Simulation summary

| Crystal | Symmetry | Functional | Result |
|---|---|---|---|
| calcium silver copper silicide (CaAgCuSi2) | F222 | mBEEF | average DOS within approximately ±0.4 eV of the Fermi level 0.303 states/eV per atom |
| vanadium ruthenium iridium oxide (VRuIr2O8) | Immm | PBEsol+SOC | average DOS within approximately ±0.4 eV of the Fermi level 0.546 states/eV per atom; largest on-site spin moment 0.695 μ_B; largest single-atom μ_orb (magnitude) 0.032 μ_B |